DFT results

compound, case, method, remark, change in the ferromagnetic slab's spin moment on coating [μB per molecule]
clean Ni(111), "ordered monolayer of the thiol C12H26S (R-SH → RS* + ½ H2, R = dodecyl), 4.81 molecules per nm², 1 per cell", BEEF-vdW on rev-vdW-DF2 geometries, not checked against measurements; uncertain by about 0.2 μB, -0.3